Calculated properties

## a-Ge–Sb–Se (31 at.% Ge, 31 at.% Sb and 38 at.% Se)
r2SCAN with HSE06's shift results
remark: a learned potential made the glass
refractive index at 1550 nm: 4.380

## a-Si$_{0.586}$C$_{0.241}$N$_{0.172}$:H (13 at.% H, 2.253 g/cc)
r2SCAN with HSE06's shift results
remark: a learned potential made the glass; this method failed a lab check: refractive index
refractive index at 633 nm: 2.764

## amorphous hafnium silicon oxide (Si/(Hf+Si) = 0.39)
r2SCAN+rVV10 results
remark: a learned potential made the glass; this method failed its lab check; its conductivities tend to be low
Allen-Feldman thermal conductivity (100 K): 0.339 W/(m K)
Allen-Feldman thermal conductivity (150 K): 0.463 W/(m K)
Allen-Feldman thermal conductivity (200 K): 0.554 W/(m K)
Allen-Feldman thermal conductivity (250 K): 0.622 W/(m K)
Allen-Feldman thermal conductivity (400 K): 0.740 W/(m K)
Allen-Feldman thermal conductivity (500 K): 0.781 W/(m K)

## a-Hf$_{0.55}$Nb$_{0.45}$O$_x$
r2SCAN+rVV10 results
remark: a learned potential made the glass; this method failed its lab check; its conductivities tend to be low
Allen-Feldman thermal conductivity (100 K): 0.389 W/(m K)
Allen-Feldman thermal conductivity (150 K): 0.540 W/(m K)
Allen-Feldman thermal conductivity (200 K): 0.654 W/(m K)
Allen-Feldman thermal conductivity (250 K): 0.738 W/(m K)
Allen-Feldman thermal conductivity (400 K): 0.879 W/(m K)
Allen-Feldman thermal conductivity (500 K): 0.925 W/(m K)

## a-Ge–Si–Se (48 at.% Ge, 12 at.% Si and 40 at.% Se)
r2SCAN+rVV10 results
remark: a learned potential made the glass
density: 4.58 g/cm³

## amorphous Mo54Fe40P6
DFT-r2SCAN results
remark: a learned potential made the glass; some cells are partly ordered; this method failed its lab check
vibrational thermal conductivity at 300 K: 0.75 W/(m K)

## a-Ge–Sb–Te–Se (32 at.% Ge, 16 at.% Sb, 21 at.% Te and 31 at.% Se)
r2SCAN with HSE06's shift results
remark: a learned potential made the glass
refractive index at 1550 nm: 4.118

## amorphous germanium-arsenic-antimony-tellurium (20 at.% Ge, 30 at.% As, 20 at.% Sb and 30 at.% Te)
r2SCAN+rVV10 results
remark: a learned potential made the glass; its conductivities tend to be high
Cahill-Pohl minimum thermal conductivity at 300 K: 0.29 W/(m K)
Cahill-Pohl minimum thermal conductivity at high temperature: 0.30 W/(m K)
longitudinal speed of sound: 2.52 km/s
transverse speed of sound: 1.37 km/s

## a-Ge–Se (37 at.% Ge and 63 at.% Se)
r2SCAN+D3 results
remark: a learned potential made the glass
formation energy: -0.185 eV/atom

## a-Hf$_{0.42}$Ti$_{0.24}$Si$_{0.19}$Al$_{0.15}$O$_x$
r2SCAN+rVV10 results
remark: a learned potential made the glass
density: 5.931 g/cm³
Young's modulus: 121.199 GPa
mean coordination of the cations: 5.429
mean bond length: 1.957 Å
formation energy: -3.386 eV/atom

## a-Si$_{0.52}$Ge$_{0.33}$Sr$_{0.15}$O$_x$
DFT-r2SCAN results
remark: a learned potential made the glass
static dielectric constant: 5.933

## a-Hf-Al-O-N (cation ratio Hf:Al = 71:29, N/(N+O) = 0.1)
r2SCAN+rVV10 results
remark: a learned potential made the glass; this method failed its lab check; its conductivities tend to be low
Allen-Feldman thermal conductivity (600 K): 1.04 W/(m K)